Simulation summary

HISS gives an O vacancy next to 2 substitutional N on 2 neighboring O sites, near the interface of amorphous SiO2 on amorphous InGaZnO4 (depth in a-SiO2 = 0.3 Å, relative to interface 1) (remark: one site in one model; a metastable level in HSE06; involves a charge at which two N have bonded as N2 or its anion; the defect moves or rebonds away from this site; includes a wider rearrangement of the stack; the same calculation in HSE06 missed its lab check) a transition level above valence band of amorphous InGaZnO4 (+2/+1) of 2.62 eV.